DFT results

PW91 gives LiCu3In2 (P-6m2) a N(E) within ~0.4 eV of E$_F$ of 0.370 states/eV per atom.
r²SCAN predicts that the Ti-Ta-Al compound TiTaAl$_2$ (P3m1, #156) has a N(E) within ~0.4 eV of E$_F$ of 0.759 states/eV per atom.
RPBE predicts that SnGeSi (Pmm2, #25) (+1.5% [001] uniaxial strain) has a N(E) within ~0.4 eV of E$_F$ of 0.096 states/eV per atom.
revPBE predicts that AlHf$_6$SiC$_4$ (P$\bar{6}$m2, #187) has a N(E) within ~0.4 eV of E$_F$ of 0.266 states/eV per atom.
r²SCAN predicts that tantalum ruthenium boride (Ta$_3$Ru$_5$B$_2$) (P4/mbm, #127) (-2.4% [110] uniaxial strain) has a N(E) within ~0.4 eV of E$_F$ of 0.226 states/eV per atom.
PW91 gives Co$_6$ZrGe$_3$Si$_3$ (P$\bar{6}$m2, #187) a N(E) within ~0.4 eV of E$_F$ of 0.664 states/eV per atom.
r²SCAN predicts that HfTa2C3 (P-3m1) has a N(E) within ~0.4 eV of E$_F$ of 0.268 states/eV per atom.
LDA gives palladium disulfide (Pbca, #61) (remark: doubtful) a N(E) within ~0.4 eV of E$_F$ of 0.225 states/eV per atom.
PBEsol gives platinum sodium antimonide (Pt$_4$Na$_7$Sb) (R3, #146) a N(E) within ~0.4 eV of E$_F$ of 0.328 states/eV per atom.
PBEsol predicts that TaNbCo4 (R-3m) (-1% uniaxial strain along [1-100]) has a N(E) within ~0.4 eV of E$_F$ of 1.452 states/eV per atom, a spin polarisation near the Fermi level of -2.33 %, a maximum local spin moment of 0.124 Bohr magnetons, an energy difference ΔE with respect to the unstrained lattice of 1.456 meV per atom and a σ$_{uniaxial}$ (tensile > 0) of -3.663 GPa.
PBE predicts that NiOs$_3$Sb$_3$As$_5$ (Pm, #6) (ε$_{biax}$ = -1% in the (001) plane) (remark: doubtful) has a N(E) within ~0.4 eV of E$_F$ of 0.270 states/eV per atom.
PBEsol predicts that In6Sb5N (P31m) has a N(E) within ~0.4 eV of E$_F$ of 0.105 states/eV per atom.